DFT results

At the SevenNet-0 (machine-learned potential) level, Pb1 Se1 Te1 Zn1 [#160] (remark: without LO-TO splitting) shows a highest phonon wavenumber at q = 0 (without LO–TO splitting) of 165 cm^-1. At the DFT-r2SCAN level, Ba6 O2 Pb1 Sn1 [#225] (remark: doubtful: it includes the strain energy of another functional's geometry) shows a ΔHf of -1.6 eV/atom. According to DFT-PBE, Bi1 Li1 O6 Zr2 [#12] (remark: doubtful: it includes the strain energy of another functional's geometry) has a ΔHf of -2.5 eV/atom. Measurements on unstrained CdF2 (cubic fluorite, Fm-3m) find a band gap of 8.0 eV. At the GW (G0W0 from PBE) level, CdF2 (cadmium difluoride) [#225] (cell parameters taken from HgF2) shows a computed Eg of 4.7 eV. In the lab, InSe (phase not stated) shows a formation enthalpy of -28.2 kcal/mol (298 K, combustion calorimetry). According to DFT (LDA), InSe (indium(II) selenide) [#62] has a ΔHf of -0.4 eV/atom. At the DFT-PBE level, Hf1 O1 S3 Zr1 [#74] (Imm2 site ordering, fraction of unlike pairs = 36%) shows a ΔHf of -1.9 eV/atom. According to DFT-r2SCAN, Mo1 Re1 S3 Se1 [#156] (biaxially strained by -1.5% in the (0001) plane) has a density of states within about 0.2 eV of the Fermi energy of 0.334 states/eV per atom. At the DFT-PBEsol level, MnSe (manganese monoselenide) [#194] (pressure: 4 GPa) (remark: not the ground state; without LO-TO splitting) shows a highest phonon wavenumber at q = 0 (without LO–TO splitting) of 223 cm^-1. According to DFT-PBEsol, Al1 Ni2 [#164] (+1.5% uniaxial deformation along [11-20]) has a mean atomic volume of 11 Å³/atom. According to GFN1-xTB (tight binding), HfTi4N5 [I4/m] (-3% biaxial strain in the (100) plane) has a mean atomic volume of 9 Å³/atom. At the SevenNet-l3i5+D3(BJ) (machine-learned potential) level, CsNaO8I2 [R-3m] shows a mean atomic volume of 19 Å³/atom. According to TPSS, zinc-blende GaSb [F-43m] (+3% uniaxial strain along [111]) has a lowest zone-centre optic mode frequency (negative when imaginary) of 203.3 cm^-1.